DFT results

formula & case & theory & remark & coverage-induced shift of the transition-state energy from its clean-surface value, both relative to the gas phase [eV] \\
\hline
reaction Ru(EtCp)(dmpd)* + O* → Ru(CH3C(CH)CHC(CH2)CH3)(EtCp)* + OH* on Ru(0001) precovered with 5.0 O per nm² & 1.59 nm² cell, dmpd: 2,4-dimethylpentadienyl & r2SCAN+rVV10//rev-vdW-DF2 & the same calculation in rev-vdW-DF2 missed its lab check on clean surfaces' barriers; the clean surface's cell may differ in width & 0.75 \\
the reaction MoOCl4* → MoOCl3* + Cl* on Mo(110) precovered with 5.3 Cl per nm² & 1.12 nm² cell & rev-vdW-DF2 & this method missed its lab check on clean surfaces' barriers; the layer rearranges into a higher form than its reference, and a lower one may exist; the clean surface's value is doubtful & 1.84 \\